First-principles data

At the GGA-PBEsol level, interstitial N at the (112)[1-10] symmetric tilt grain boundary in C11b MoSi2 (solute coverage 1.22 atoms/nm²) (remark: not checked against measurements) shows a segregation energy relative to the equivalent site in bulk MoSi$_2$ (negative if bound), most stable site of -1.23 eV.